Calculated properties

Q: What does PBEsol give for Zn substituting for Al in YGaAl2 (P4/mmm) (1 in 16)?
A: The DOS near EF (about ±0.4 eV) is 0.331 states/eV per atom.

Q: What does HSE06 give for N_O (next to 2 Al and 1 Pt) in PtAlO4 (platinum aluminum oxide) (No. 109) (1 of 16 replaced)?
A: The ΔE_sub is 3.87 eV.

Task: estimate the HSE06 result for the (010) face of eta-AuSn4 (No. 68) (thickness t = 5.9 Å) (remark: doubtful).
Answer: DOS near EF (about ±0.2 eV) 0.419 states/eV per atom

Task: estimate the r2SCAN+SOC result for Vac_Mo^{×} (next to 4 Mo and 12 V) in HfV8Mo3 intermetallic (No. 156) (36-atom supercell, referenced to the pure elements).
Answer: ΔEf 5.56 eV

Q: What does LDA give for CoAl2S4 (cobalt aluminum sulfide) (No. 141) (remark: not the ground state)?
A: The max. atomic spin moment ms is 2.303 μB.

Task: estimate the r2SCAN+D3(BJ) result for V_Ba^{×} in Ba2LuBiO6 (barium lutetium bismuth oxide) (No. 225) (30-atom supercell).
Answer: total spin magnetic moment of the cell 2 μB and max. atomic spin moment ms 0.146 μB

Q: What does HSE06 give for the (110) face of Y2CoZn intermetallic (No. 123) (thickness t = 9.6 Å)?
A: The calculated electronic band gap is 0.00 eV.

Q: What does HSE06 give for a slab cut parallel to the (100) plane of Hf4TiC5 (hafnium titanium carbide) (approx. thickness: 7 Å, orientation: {310} (parent cubic basis), substitution: Si for outermost C)?
A: The E_vac − EF is 3.73 eV.

Task: estimate the r²SCAN result for Ge4Si3SnZr8 (No. 8).
Answer: DOS near EF (about ±0.4 eV) 0.305 states/eV per atom and ΔE_mix vs. Pmc21 Zr2SiGe and Pmc21 Zr2SnGe 8.097 meV atom⁻¹

Task: estimate the r2SCAN+D4 result for V_Te^{×} (site 2 of 2) in Al2ClITe2 (No. 8) (36-atom supercell, referenced to the pure elements).
Answer: ΔEf 2.82 eV

Task: estimate the HSE06 result for half-Heusler GeNiTi (No. 216).
Answer: Voigt–Reuss–Hill shear modulus 94.95 GPa, Hill Young's modulus EH 238.8 GPa, elastic modulus C11 270.1 GPa, elastic modulus C12 111.4 GPa, elastic modulus C44 107.0 GPa and Hill-averaged Poisson ratio 0.258

Task: estimate the optB88-vdW result for Ba2Pd3AgSb4 (barium palladium silver antimonide) (No. 115).
Answer: DOS near EF (about ±0.4 eV) 0.447 states/eV per atom

Q: What does AM05 give for the (101) face of scheelite lutetium orthovanadate (thickness t = 13.5 Å)?
A: The VBM depth below vacuum is 5.91 eV.

Task: estimate the vdW-DF-cx result for Ta3Pt (Pm-3n).
Answer: formation energy -0.42 eV atom⁻¹

Q: What does PET-OMAD-S (machine-learned potential) give for the (101) face of LaSc5Zn4 intermetallic (No. 123) (thickness t = 13.1 Å)?
A: The surface energy σ is 1.33 J/m^2.

Task: estimate the r²SCAN result for Sb_i^{×} in Br3Ca3Sb (No. 221) (28-atom supercell).
Answer: calculated largest gap near EF 1.194 eV and calculated E_LUMO − E_HOMO 0.147 eV

Q: What does PBEsol+SOC give for DyAgTe2 (dysprosium silver telluride) (No. 113)?
A: The total magnetic moment per atom is 1.19 μB/atom.

Q: What does HSE06 give for the (11-20) surface of Ca4Mg3 (R-3) (14.9 Å film)?
A: The calculated electronic band gap is 0.00 eV.

Task: estimate the HSE06 result for the (10-10) face of Nb6FeAs2 (niobium iron arsenide) (No. 189) (thickness t = 6.1 Å) (remark: doubtful: it includes the strain energy of another functional's geometry).
Answer: surface energy σ 1.93 J/m^2

Q: What does MACE-MPA-0 (machine-learned potential) give for Ti3CuAg2Al9 intermetallic (No. 146)?
A: The atomic volume is 17.6 Å³/atom.

Task: estimate the HSE06 result for O_i^{×} in Mo6PtAl intermetallic (No. 115) (32-atom supercell).
Answer: DOS near EF (about ±0.4 eV) 0.473 states/eV per atom

Task: estimate the r²SCAN result for Mn_Ge^{×} in Ba3Ge2MnO8 (No. 164) (28-atom supercell).
Answer: total spin magnetic moment of the cell 13 μB and max. atomic spin moment ms 4.527 μB

Task: estimate the r2SCAN0 result for S_Pt^{×} (site 4 of 5) in Pt5S4Se5Te (No. 156) (45-atom supercell) (remark: doubtful).
Answer: calculated largest gap near EF 1.050 eV and calculated E_LUMO − E_HOMO 1.050 eV

Task: estimate the r²SCAN result for MnAl2 intermetallic (No. 70).
Answer: total magnetic moment per atom 0.74 μB/atom